orthorhombic Si4TaTi3 (Pmmm, orthorhombic), uniaxial strain ∥ [001]: -1%
functional: GGA-PBEsol
cell parameter a: 3.571 angstrom
cell length b: 4.334 angstrom
c-axis lattice parameter: 7.482 angstrom
ρ_calc: 6.266 g/cm3
mean NN distance: 2.578 angstrom
shortest center-to-vertex distance in the Si coordination polyhedron: 2.558 angstrom

hexagonal Ga3Hf3Mn2 (P63/mcm, hexagonal)
functional: GGA-PBE
cell parameter a: 7.741 angstrom
c-axis lattice parameter: 5.220 angstrom